{"compound": "thermal ALD of Rh on Rh(211) from Rh(acac)(CO)2, then H2", "system": "doses: 10 Pa for 2 s then 100 Pa for 10 s, with 5 s purges, acac: acetylacetonate", "method": "a mean-field microkinetic model on optB88-vdW//rev-vdW-DF2 (worse than guessing on published processes)", "remark": "this model missed its lab check; every site acts as a step edge in the model; the precursor already loosens a ligand as it lands; the model has no sink for the precursor's carbon, so any that stays limits growth; saturation is unsure, as dense layers rebuild the surface; self-limited growth, with solid C favoured", "net Rh GPC at 100 °C [atoms/nm²]": 0.31}
{"compound": "thermal ALD of RhSi on Si-terminated MnP-type RhSi(011) (b < a < c) using [RhCl(CO)2]2 followed by SiH3CH3", "system": "doses: 10 Pa for 2 s then 100 Pa for 10 s, with 5 s purges", "method": "a mean-field microkinetic model on optB88-vdW//rev-vdW-DF2 (worse than guessing on published processes)", "remark": "this model missed its lab check; growth from the precursor alone may be false; the model has no sink for the precursor's carbon, so any that stays limits growth; some by-products' volatility is assumed; saturation is unsure, as dense layers rebuild the surface; self-limited growth, off the film's composition, with solid C favoured; not yet steady", "net Rh GPC at 100 °C [atoms/nm²]": 0.28, "net Si GPC at 100 °C [atoms/nm²]": 0.00}